Calculated properties

antimony telluride in P2_1/m, monoclinic by r²SCAN+D3(BJ) → density 5.988 g/cm³, mean distance to the nearest neighbour 2.910 Å, lattice constant b 4.287 Å, lattice constant c 9.249 Å, β of the conventional cell 94.38 °, mean distance from the Te site to its first shell of neighbours 3.039 Å; vs experimental value: Sb2Te3 (R-3m): density 6.44 g/cm³ (298 K)
CoSiTa in Cmcm, orthorhombic by LDA (VWN) (remark: doubtful: it includes the strain energy of another functional's geometry) → energy relative to the Pnma structure 84.81 meV/atom
C14H8Se2 in P2_1/c, monoclinic, -1% equibiaxial strain in (100) by TASK → hole mass (harmonic mean over directions) 3.469 m_e
α2-trititanium aluminide, -2.4% equibiaxial strain in (10-10) by SevenNet-0 (machine-learned potential) → energy relative to the unstrained cell 5.517 meV/atom, mean in-plane stress, positive in tension -2.272 GPa
Na2O6SeZr in R-3, rhombohedral by GGA-PBEsol → lowest optical phonon at the zone centre (negative if imaginary) 71.94 cm⁻¹, mean electronic relative permittivity 4.543, long-wavelength refractive index (mean over directions) 2.131
AuLa2Ni2 in Cmmm, orthorhombic, -2.4% equibiaxial strain in (001) by GGA-PBEsol → density of states within about 0.2 eV of the Fermi level 0.760 states/eV per atom, energy relative to the unstrained cell 9.558 meV/atom, mean in-plane stress, positive in tension -3.189 GPa
Sr2Mo2CP2 in C2/m by r²SCAN → shortest distance from Sr to its first shell of neighbours 2.832 Å, longest distance from Sr to its first shell of neighbours 2.832 Å
chromium selenide bromide in C2/m, monoclinic by TPSSh → net moment 1.00 μB/atom
carbon disulfide in Cmce, orthorhombic, at p = 0.5 GPa by r²SCAN+D3(BJ) → volume 24.1 Å³/atom
CuNaSe in P6_3/mmc, hexagonal by LDA → shear modulus (Hill average) 25.35 GPa, Young's modulus (Hill average) 64.78 GPa, elastic constant C11 142.6 GPa, elastic constant C12 68.35 GPa, elastic constant C13 20.49 GPa, elastic constant C33 40.43 GPa
O8Si3Ti in P2/m, monoclinic, +0.5% equibiaxial strain in (001) by revTPSS → volume 8.6 Å³/atom
Au2CuSn4 in C2/m, monoclinic, at p = 1.5 GPa by r²SCAN → lattice constant a 12.70 Å, lattice constant b 4.156 Å, lattice constant c 7.035 Å, density 10.01 g/cm³, mean distance to the nearest neighbour 2.682 Å, shortest distance from Sn to its first shell of neighbours 2.691 Å